- orthorhombic AuGaAsCl in No. 24: MACE-MPA-0 (machine-learned potential) B0 23 GPa
- cubic ordered Sn0.5Si0.5O2 in No. 216: SevenNet-l3i5 (machine-learned potential) B0 98 GPa